## bare Co(0001), B atom (in B2H5; bonded to 3 H and B, and to 3 Co of the surface) of the adsorbed product of the step B2H6 → H* + B2H5* (B2H6 dissociates at its B-H bond), coverage 1.19 per nm²
PBEsol ΔSCF on r2SCAN+rVV10 geometries results
remark: its lab check passed, but had no case like this; the product may have lower forms
B 1s binding energy (referenced to the Fermi level, calibrated to one measured line): 189.79 eV

## adsorbate-free β-Ga₂O₃(010), B atom (in B2H5; bonded to 3 H and B, and to O of the surface) of reacted B2H6 (split into B2H5 (on O) and H (on Ga)), adsorbed at a surface density of 0.73 × 10¹⁴ per cm²
r2SCAN ΔSCF on r2SCAN+rVV10 geometries results
remark: its lab check passed, but had no case like this; the surface is metastable, as it has a lower form; other products may be lower
binding energy Eb of the boron 1s level with respect to the vacuum level of the surface without adsorbates (calibrated to one measured line): 197.40 eV

## amorphous HfO2 with 6.7 OH per nm², B atom (bonded to 3 H, and to O of the surface) of intact adsorbed BH3, coverage 0.84 per nm²
HSE06 ΔSCF on r2SCAN+rVV10 geometries results
remark: its lab check passed, but had no case like this; one small patch, and a learned potential made the glass
binding energy Eb of the boron 1s level with respect to the vacuum level of the surface without adsorbates (calibrated to one measured line): 193.88 eV

## Si₃N₄ with an overlayer of SiO₂, added B atom (bonded to 3 N at 1.46 to 1.50 Å; 6.6 Å into the amorphous Si3N4 from the interface) at a Si dangling bond (backed by three N) with B in place of the Si (charge -2; 6.6 Å into the amorphous Si3N4 from the interface) in a stack
r2SCAN ΔSCF on HSE06 geometries results
remark: atoms' shifts narrowly missed their lab check; one small model of the interface; its carriers may lie in a trap of the stack's own
B 1s core-level binding energy referenced to the a-Si₃N₄ VBM (calibrated against one experimental line): 189.30 eV